Within r²SCAN+rVV10, BaEuI4 (No. 15) is found to have an electron mass 2° off the c-axis of 1.4 m_0, a me* along b of 2.8 m_0 and a CB effective mass me* at 2° from the a* direction of 3.0 m_0. Within r²SCAN+U+rVV10, Cs3CuBr5 (I422) is found to have a magnetic moment of 0.11 μ_B/atom. Ba3GeCl2 (No. 71) was studied in r²SCAN+rVV10, where its modulus of the chlorine nuclear quadrupole coupling e²Qq/h equals 1.81 MHz and its max. NQR freq. (Cl) equals 0.945 MHz. MgSe2O5 (Pbcn) was studied in r2SCAN, where its ∂Eg/∂p equals -3.2 meV/GPa, its calculated volume deformation potential of the band gap aV equals 0.20 eV, its calculated direct-gap volume deformation potential aV equals 0.20 eV and its inverse volume compressibility equals 63.1 GPa. Sr2Ru2Rh3B4 (Fmmm) was studied in r2SCAN, where its stiffness coefficient c11 equals 303 GPa, its stiffness coefficient c12 equals 89.0 GPa, its stiffness coefficient c13 equals 78.6 GPa, its stiffness coefficient c22 equals 221 GPa, its stiffness coefficient c23 equals 98.3 GPa and its stiffness coefficient c33 equals 330 GPa. Within r2SCAN, AuAl (Pnma) is found to have a hyperbolic window width of 0.00 eV and an absorptive part ε2 of the interband dielectric function averaged from 800 to 2500 nm of 21. Pa2CoC2 (No. 139) was studied in r2SCAN, where its ρλ along the worst axis equals 57.6 ×10⁻¹⁶ Ω m². CaNb3Se6 (No. 193) was studied in r2SCAN, where its imaginary part of the interband dielectric function at 0.5 eV equals 0.07, its imaginary part of the interband dielectric function at 0.75 eV equals 0.00, its imaginary part of the interband dielectric function at 1 eV equals 0.00, its imaginary part of the interband dielectric function at 1.25 eV equals 0.06, its imaginary part of the interband dielectric function at 1.5 eV equals 0.25 and its imaginary part of the interband dielectric function at 2 eV equals 6.6. Within r2SCAN, Mg3Au4Al4 (No. 71) is found to have an atomic volume of 18.4 Å³ per atom. Within r2SCAN, Sr2PtAu2 (No. 12) is found to have a Pt–Au nearest-neighbor distance of 2.69 Å and a Sr–Pt nearest-neighbor distance of 3.14 Å. FrMnF3 (No. 166) was studied in HSE06, where its magnitude of the largest Mn magnetic moment within atomic spheres equals 4.26 μB. CuZn5 (No. 8) was studied in r2SCAN, where its Bader volume averaged over Cu sites equals 13.1 Å^3 and its Bader volume averaged over Zn sites equals 13.5 Å^3.